DFT results

Calculations on a neutral niobium vacancy in Cr1 Nb1 P1 in #62 (Nb-rich) with r2SCAN meta-GGA (remark: ends as Cr on Nb's site beside a vacancy of Cr) yield a defect formation energy of 2.5 eV.
With r2SCAN meta-GGA, we obtain for a neutral Ti vacancy in NiTi3S6 in P-31c (site 2b at 0 0 0, Ti-rich) (remark: ends as Ni on Ti's site, 4.4 Å from a vacancy of Ni) a defect formation energy of 3.9 eV.
Calculations on a neutral germanium vacancy in stannite copper cadmium germanium selenide in #121 (Ge-rich) with r2SCAN meta-GGA (remark: ends as Cu on Ge's site beside a vacancy of Cu) yield a defect formation energy of 1.5 eV.
With r2SCAN meta-GGA, we obtain for a neutral scandium vacancy in delafossite AgScO2 in #166 (Sc-rich) (remark: ends as Ag on Sc's site beside a vacancy of Ag) a defect formation energy of 11.6 eV.
With r2SCAN meta-GGA, we obtain for a neutral La vacancy in CaCu5-type LaNi5 in P6/mmm (La-rich) (remark: ends as Ni on La's site, 4.9 Å from a vacancy of Ni) a defect formation energy of 4.2 eV.
Calculations on a neutral lead vacancy in Pb1 Pd2 Tb2 in #127 (Pb-rich) with r2SCAN meta-GGA (remark: ends as Pd on Pb's site, 4.8 Å from a vacancy of Pd) yield a defect formation energy of 1.8 eV.
With r2SCAN meta-GGA, we obtain for a neutral Si vacancy in Fe5Si in P-3m1 (Si-rich) (remark: ends as Fe on Si's site, 4.7 Å from a vacancy of Fe) a defect formation energy of 2.0 eV.
Calculations on a neutral silicon vacancy in La1 Ni2 Si1 in #166 (Si-rich) with r2SCAN meta-GGA (remark: ends as Ni on Si's site, 4.6 Å from a vacancy of Ni) yield a defect formation energy of 3.0 eV.
With r2SCAN meta-GGA, we obtain for a neutral gadolinium vacancy in Ca4GdO(BO3)3 (calcium gadolinium oxoborate) in #8 (Gd-rich) (remark: ends as Ca on Gd's site beside a vacancy of Ca) a defect formation energy of 13.4 eV.
With r2SCAN meta-GGA, we obtain for a neutral platinum vacancy in Au1 Pt1 in #164 (Pt-rich) (remark: ends as Au on Pt's site beside a vacancy of Au) a defect formation energy of 0.4 eV.
With r2SCAN meta-GGA, we obtain for a neutral gadolinium vacancy in Gd2 O14 S2 Te2 Zn1 in #2 (Gd-rich) (remark: ends as Zn on Gd's site beside a vacancy of Zn) a defect formation energy of 15.1 eV.
With r2SCAN meta-GGA, we obtain for a neutral tin vacancy in Cu6 S8 Sn1 W1 in #216 (Sn-rich) (remark: ends as Cu on Sn's site beside a vacancy of Cu) a defect formation energy of 2.8 eV.
Calculations on a neutral chromium vacancy in Ag1 Cr2 Te4 in #227 (Cr-rich) with r²SCAN+rVV10 (remark: ends as Ag on Cr's site, 4.7 Å from a vacancy of Ag) yield a defect formation energy of 2.4 eV.
With r2SCAN meta-GGA, we obtain for a neutral Cr vacancy in CuCr2Se4 in Fd-3m (Cr-rich) (remark: ends as Cu on Cr's site, 4.3 Å from a vacancy of Cu) a defect formation energy of 3.6 eV.
With r2SCAN meta-GGA, we obtain for a neutral gallium vacancy in chalcopyrite CGSe (Ga-rich) (remark: ends as Cu on Ga's site beside a vacancy of Cu) a defect formation energy of 1.7 eV.
With r2SCAN meta-GGA, we obtain for a neutral oxygen vacancy in Mg3V2O8 (magnesium orthovanadate) in #64 (site 16g at 0.23 0.12 0.5, O-rich) a defect formation energy of 5.5 eV.
With r2SCAN meta-GGA, we obtain for a neutral niobium vacancy in L12 NbRu3 (Nb-rich) (remark: ends as Ru on Nb's site, 4.7 Å from a vacancy of Ru) a defect formation energy of 3.5 eV.
With r2SCAN meta-GGA, we obtain for a neutral niobium vacancy in Cu4 Nb5 Si4 in #87 (site 2a at 0 0 0, Nb-rich) (remark: ends as Cu on Nb's site, 4.4 Å from a vacancy of Cu) a defect formation energy of 3.2 eV.
Calculations on a neutral molybdenum vacancy in Mo1 N1 Ta1 in #129 (Mo-rich) with r2SCAN meta-GGA (remark: ends as Ta on Mo's site beside a vacancy of Ta) yield a defect formation energy of 2.1 eV.
With r²SCAN+rVV10, we obtain for a neutral scandium vacancy in Ag1 P2 S6 Sc1 in #163 (Sc-rich) (remark: ends as Ag on Sc's site beside a vacancy of Ag) a defect formation energy of 7.3 eV.
With r2SCAN meta-GGA, we obtain for a neutral Ga vacancy in GaAl3O6 in P-1 (Ga-rich) (remark: ends as Al on Ga's site, 3.5 Å from a vacancy of Al) a defect formation energy of 9.7 eV.
With r²SCAN+rVV10, we obtain for a neutral gallium vacancy in Cu1 Ga1 Te4 Zn2 in #121 (Ga-rich) (remark: ends as Cu on Ga's site, 4.3 Å from a vacancy of Cu) a defect formation energy of 1.9 eV.
With r2SCAN meta-GGA, we obtain for a neutral silicon vacancy in Ca3 Ni3 Si2 in #62 (site 4c at 0.12 0.25 0.89, Si-rich) a defect formation energy of 2.6 eV.
Calculations on a neutral silicon vacancy in chalcopyrite cadmium silicon diarsenide (Si-rich) with r2SCAN meta-GGA (remark: ends as As on Si's site beside a vacancy of As) yield a defect formation energy of 2.3 eV.
With r2SCAN meta-GGA, we obtain for a neutral Pt vacancy in Mg2PtSi in P63/mmc (Pt-rich) (remark: ends as another defect, in which one Si atom has moved into the empty site) a defect formation energy of 3.7 eV.
Calculations on a neutral silver vacancy in Ag2 Sr3 Zn9 in #71 (Ag-rich) with r2SCAN meta-GGA (remark: ends as Zn on Ag's site, 4.7 Å from a vacancy of Zn) yield a defect formation energy of 0.8 eV.
Calculations on a neutral zinc vacancy in Al1 Cu1 S4 Zn2 in #121 (Zn-rich) with r2SCAN meta-GGA (remark: ends as Cu on Zn's site beside a vacancy of Cu) yield a defect formation energy of 2.5 eV.
With r2SCAN meta-GGA, we obtain for a neutral silicon vacancy in kyanite (Al2SiO5) (site 2i at 0.21 0.7 0.07, Si-rich) a defect formation energy of 14.4 eV.
Calculations on a neutral chromium vacancy in A-site-ordered spinel CuInCr4Se8 (Cr-rich) with r2SCAN meta-GGA (remark: ends as In on Cr's site, 4.4 Å from a vacancy of In) yield a defect formation energy of 3.2 eV.